compound  space group  method  density of states within about 0.4 eV of the Fermi level [states/eV per atom]
Hf2Ti2Al3  P6/mmm  WC  0.601